DFT results

cubic La4RuZn (F-43m) | r²SCAN | La 5d projected DOS at the Fermi level (states/eV per La atom) 1.07 | La 4f projected DOS at the Fermi level (states/eV per La atom) 0.090 | Ru 4d projected DOS at the Fermi level (states/eV per Ru atom) 0.42 | Zn 3d projected DOS at the Fermi level (states/eV per Zn atom) 0.012
In2WO6 (P212121) | r²SCAN | ΔHf -2.04 eV atom⁻¹
tetragonal Au8Ga (I4/mmm) | r²SCAN | 400–700 nm absorption cross section per volume of a sphere in water in the small-particle limit 28 μm²/μm³ | 700–1350 nm absorption cross section per volume of a sphere in water in the small-particle limit 1.7 μm²/μm³
Ca2PtB10 (Pbam) | r²SCAN | electric field gradient Vzz at Ca 1.25 ×10²¹ V/m² | ηQ(Ca) 0.19 | Ca quadrupolar coupling constant CQ (absolute value) 1.24 MHz | highest Ca NQR frequency 0.264 MHz
Rb2VSeS2 (C2/m) | r2SCAN + SOC | spin-orbit-induced spin splitting in the valence band 0.00 meV | valence-band linear Rashba/Dresselhaus spin-splitting coefficient 0.00 eV Å | spin splitting ΔCB 0.00 meV | spin-splitting strength α in the conduction band 0.00 eV Å
trigonal Sc3As2P (P-3m1) | r²SCAN | imaginary dielectric function ε2 (interband only) at 0.5 eV 3.3 | imaginary dielectric function ε2 (interband only) at 0.75 eV 0.59 | imaginary dielectric function ε2 (interband only) at 1 eV 4.7 | imaginary dielectric function ε2 (interband only) at 1.25 eV 16 | imaginary dielectric function ε2 (interband only) at 1.5 eV 16 | imaginary dielectric function ε2 (interband only) at 2 eV 13
orthorhombic Zr3Ti4As4 (Immm) | r²SCAN | ε1 at 633 nm 2.4 | imaginary dielectric function ε2(633 nm) 19
orthorhombic Y2NiRh2Si3 (Amm2) | r²SCAN | unscreened Drude plasma energy 3.97 eV | smallest principal Drude plasma energy ħω_p 3.41 eV | energy of the lowest plasmon mode 16.67 eV | Q_LSP (−ε′/ε″) at 633 nm 0.14 | solar energy absorption of an opaque layer 44 % | luminous transmittance of a 10 nm thick film 34 %
Y2Pd4InSn (P-3m1) | r²SCAN | electric field gradient Vzz at Y -4.17 ×10²¹ V/m² | ηQ(Y) 0.00 | electric field gradient Vzz at In 18.5 ×10²¹ V/m² | ηQ(In) 0.00 | In quadrupolar coupling constant CQ (absolute value) 345 MHz | highest In NQR frequency 57.5 MHz
monoclinic BaZn3Ge2 (C2/m) | r²SCAN | CIELAB lightness 79 | redness (a*) -1 | CIELAB b* -2 | C* value in CIELAB color space 2
hexagonal Ca2VIr3 (P6_3/mmc), 193Ir Mössbauer parameters | r²SCAN | Ir isomer shift δ (vs. Ir metal) 1.57 mm/s
LiGaOS (Pmc21) | r²SCAN | E_above_hull 39 meV per atom | crystal binding energy relative to isolated atoms 4.22 eV atom⁻¹ | density 3.34 g/cm³